* LiAg3Cu2P2S8 (C2, #5): PET-OMat-S+D3(BJ) (machine-learned potential) average volume per atom 18.8 A^3/atom
* Ti3Ni (P6_3/mmc, #194): DFT-r2SCAN (remark: doubtful: it includes the strain energy of another functional's geometry) enthalpy of formation -0.06 eV/atom
* Li2ZnSi (F-43m), Na substituting for Li (next to 4 Li and 4 Si), 1 in 16: r²SCAN0 theoretical largest energy gap near the Fermi level 1.370 eV, theoretical energy of the lowest unoccupied state relative to the highest occupied state 1.370 eV
* (100)-oriented Sr2Cu2CoO2Se2 surface (I4/mmm, #139), 7.8 Å slab: SevenNet-0 (machine-learned potential) γ_surf 0.59 J/m2